DFT results

r2SCAN predicts that Sn₈PbSi (I4̄) has a cell volume per atom of 34.1 Å³/atom.
HSE06 predicts that Li₅NBr₂ (Immm) (at 8 GPa) has a calculated bandgap energy of 3.45 eV.
r2SCAN predicts that Ag₂ZnZrTe₄ (I4̄) has a minimum optical phonon frequency ω_min at the Γ point (imaginary modes negative) of 28.98 cm⁻¹.
r2SCAN predicts that BaMoO₄ (I4₁/amd) has a minimum optical phonon frequency ω_min at the Γ point (imaginary modes negative) of 56.10 cm⁻¹, a direction-averaged lattice contribution to the thermal conductivity at 300 K of 2.959 W/m·K, a κL (⊥ c, 300 K) of 2.384 W/m·K and an isotropic average of the lattice thermal conductivity tensor at 300 K in the absence of isotopic disorder of 2.973 W/m·K.
PBEsol predicts that CsYIn₂Br₆ (R3) has a low-frequency dielectric constant of 11.1.
PBEsol+DMFT gives BaPdO3 (P6322) a largest long-lived d-shell local moment in the paramagnetic state of 0.051 μB and a largest instantaneous d-shell moment m_inst of 1.109 μB.
r2SCAN predicts that Ba₃STe₂ (P3̄m1) has a hole effective mass (harmonic mean over directions) of 0.510 mₑ.
r2SCAN+SOC predicts that HfTiPd (P4/nmm) has a formation energy per atom of -0.48 eV per atom.
RPA@r2SCAN gives VSn (R-3m) a formation energy per atom of 0.19 eV per atom.
MACE-MPA-0 (machine-learned potential) predicts that Y₂Cu₃Zn (Cm) has a G_Hill of 23.24 GPa, a polycrystalline Young's modulus (Hill) of 63.01 GPa, a Hill-averaged Poisson ratio of 0.356, an isotropic aggregate VP of 4.018 km/s, a shear sound speed (polycrystalline) of 1.900 km/s and an elastic Debye temperature θD of 240.0 K.
evGW@r2SCAN predicts that RbGaAsH (P3m1) has a calculated bandgap energy of 2.28 eV.
When RhAsS (pyrite type, Pa-3) is measured, the density is 7.22 g/cm³ (298 K, X-ray density). HSE06 predicts that RhAsS (P213) has a lattice parameter a of 5.773 Å, a mass density of 7.247 g/cm³, an average nearest-neighbor distance ⟨dNN⟩ of 2.321 Å and an average distance from S to its 4 nearest neighbors of 2.370 Å.
r2SCAN gives MoSi2-type Au2Al (I4/mmm) a density of states within about 0.2 eV of the Fermi energy of 0.221 states/eV per atom and a mean carrier speed at the Fermi energy of 12.33 10⁵ m/s.
HSE06 predicts that ScInN (R3̄m) has a density of states within about 0.2 eV of the Fermi energy of 0.262 states/eV per atom.
HSE06 gives CsRbTe₂ (Pmc2₁) (+2% biaxial strain in the (001) plane) a calculated bandgap energy of 1.85 eV.
PBEsol predicts that BeMn₃Te₄ (P3m1) (on the lattice of BeCd3Te4) has a net spin moment of 1.87 Bohr magnetons per atom.
EAM (force field) predicts that Ti2MoCu (P4/mmm) (remark: doubtful: it relaxed to a cell whose proportions differ from the given one's by over 8%) has a minimum optical phonon frequency ω_min at the Γ point (imaginary modes negative) of 146.6 cm⁻¹.
PET-MAD-S 1.6 (machine-learned potential) predicts that InMgF₃ (Pm3̄m) has a G_Hill of 36.98 GPa, a polycrystalline Young's modulus (Hill) of 94.63 GPa, a C11 of 117.3 GPa, a C12 of 48.59 GPa, a C44 of 38.82 GPa and a Hill-averaged Poisson ratio of 0.280.
PET-OMat-S (machine-learned potential) predicts that PtCu₄ (I4/m) has a formation energy per atom of -0.10 eV per atom.
AM05 predicts that Co₂Pt₈ZnCd (I4/mmm) (remark: doubtful: it includes the strain energy of another functional's geometry) has a formation energy per atom of -0.15 eV per atom.
r2SCAN predicts that TaTi2AlB (P4/mmm) has a formation energy per atom of -0.35 eV per atom.
BEEF-vdW predicts that Hf2SeS (Imma) has a formation energy per atom of -1.13 eV per atom.
PBEsol predicts that Ga₆P₃SbAs₂ (Cm) has a cell volume per atom of 22.2 Å³/atom.
r2SCAN gives BaMgAlSn₂ (I4̄m2) (+0.75% shear strain between [001] and [100]) (remark: without LO-TO splitting) a highest Γ-point phonon frequency of 245 cm⁻¹.
PBEsol gives ZrMoN₂ (P6̄m2) a cell volume per atom of 10.7 Å³/atom.
HSE06 predicts that NaInZrF₆ (P312) has a minimum optical phonon frequency ω_min at the Γ point (imaginary modes negative) of 43.44 cm⁻¹.
r2SCAN gives Sc₄GeO₈ (C2/m) a cell volume per atom of 11.9 Å³/atom.
r2SCAN+D3(BJ) gives Li₂ClBr (P4̄m2) a calculated bandgap energy of 5.94 eV.
SCAN predicts that TaW₄Mo (Cmm2) (remark: doubtful: it includes the strain energy of another functional's geometry) has a formation energy per atom of -0.02 eV per atom.
PBEsol predicts that Ga₇N₂P₂As₃ (R3m) (+1.5% biaxial strain in the (0001) plane) has a cell volume per atom of 19.0 Å³/atom.
LDA predicts that In₃Ir₂Ag (P4/mmm) has a density of states within about 0.2 eV of the Fermi energy of 0.367 states/eV per atom.
MACE-MPA-0 (machine-learned potential) predicts that MgHfN₂ (I4₁/amd) has a minimum optical phonon frequency ω_min at the Γ point (imaginary modes negative) of 94.81 cm⁻¹.